First-principles data

Compound	System	Method	Ni-I distance (new bond, first product) [Å]	Mayer bond order (MBO) of the newly formed Ni–I bond in the first product	Hirshfeld charge q(Ni) in the first product [e]
gas-phase ligand exchange Ni(tmeda)Cl2 + AlI3 → Ni(tmeda)ClI + AlClI2	tmeda: tetramethylethylenediamine	ωB97X-D3(BJ)	2.52	0.90	0.24